{"formula": "NiCoTa₄", "sg": "Cmme", "xc": "MS-B86bl", "N(E) within ~0.4 eV of EF [states/eV per atom]": 0.898}
{"formula": "BaPdRhGe2", "sg": "F222", "case": "F222 order", "xc": "r2SCAN meta-GGA", "N(E) within ~0.4 eV of EF [states/eV per atom]": 0.519, "relative energy E_rel (reference: I-4m2 ordering) [meV/atom]": -10.28}
{"formula": "Nb₃TaN₄", "sg": "C2/c", "xc": "DFT (PBEsol)", "N(E) within ~0.4 eV of EF [states/eV per atom]": 0.206, "relative energy E_rel (reference: Pmm2 ordering) [meV/atom]": -0.794}
{"formula": "Ti6C3N2", "sg": "C2/m", "xc": "r2SCAN meta-GGA", "N(E) within ~0.4 eV of EF [states/eV per atom]": 0.348}
{"formula": "Al₈Cu₃Ru", "sg": "C222", "case": "+3.6% (010) biaxial strain, out-of-plane dimension fixed", "xc": "r2SCAN meta-GGA", "N(E) within ~0.4 eV of EF [states/eV per atom]": 0.401, "average in-plane stress (tensile positive) [GPa]": 7.472}
{"formula": "Sn5S7", "sg": "P-3m1", "xc": "vdW-DF3-opt2", "N(E) within ~0.4 eV of EF [states/eV per atom]": 0.406}
{"formula": "Zn₁₀Au₃AgMg₂", "sg": "Cm", "xc": "HSE06 hybrid DFT", "N(E) within ~0.4 eV of EF [states/eV per atom]": 0.236}
{"formula": "ScY₅Sb₆", "sg": "C2/m", "xc": "DFT (PBEsol)", "N(E) within ~0.4 eV of EF [states/eV per atom]": 0.177}
{"formula": "GaAl₂Mn", "sg": "P6₃/mmc", "case": "moments alternating up-down-up-down", "xc": "r2SCAN meta-GGA", "N(E) within ~0.4 eV of EF [states/eV per atom]": 0.489, "maximum spin magnetic moment on a single atom [μB]": 2.432}
{"formula": "Mg₂Eu", "sg": "P6/mmm", "xc": "DFT (PBEsol)", "N(E) within ~0.4 eV of EF [states/eV per atom]": 1.909, "DOS spin polarization near EF [%]": 63.50, "arithmetic mean of the Voigt and Reuss shear moduli [GPa]": 18.16, "VRH-averaged elastic modulus E [GPa]": 44.41, "maximum spin magnetic moment on a single atom [μB]": 6.989, "Poisson's ratio (Voigt–Reuss–Hill average)": 0.223}
{"formula": "EuHg", "sg": "Pm-3m", "xc": "LDA (VWN)", "N(E) within ~0.4 eV of EF [states/eV per atom]": 2.923, "DOS spin polarization near EF [%]": 80.40, "maximum spin magnetic moment on a single atom [μB]": 6.753}
{"formula": "SnIn₃Pd₁₂", "sg": "P4/mmm", "case": "with the lattice vectors of Ag₁₂In₃Sn", "xc": "r2SCAN meta-GGA", "N(E) within ~0.4 eV of EF [states/eV per atom]": 0.789}
{"formula": "Al₂CoSO₈", "sg": "Cmmm", "xc": "DFT (PBEsol)", "N(E) within ~0.4 eV of EF [states/eV per atom]": 0.243, "DOS spin polarization near EF [%]": -59.62, "maximum spin magnetic moment on a single atom [μB]": 0.668}
{"formula": "Gd₂BaSe₃", "sg": "C2/m", "xc": "HSE06 hybrid DFT", "N(E) within ~0.4 eV of EF [states/eV per atom]": 0.337, "maximum spin magnetic moment on a single atom [μB]": 7.176}
{"formula": "Sc3Fe2Co6Ni", "sg": "R-3m", "xc": "r2SCAN meta-GGA", "N(E) within ~0.4 eV of EF [states/eV per atom]": 0.926, "DOS spin polarization near EF [%]": -60.15, "maximum spin magnetic moment on a single atom [μB]": 2.730}
{"formula": "Al₈Y₃Ca", "sg": "R3m", "case": "-3% (0001) biaxial strain, out-of-plane dimension fixed", "xc": "DFT (PBEsol)", "N(E) within ~0.4 eV of EF [states/eV per atom]": 0.532, "strain energy [meV/atom]": 23.19, "average in-plane stress (tensile positive) [GPa]": -6.617}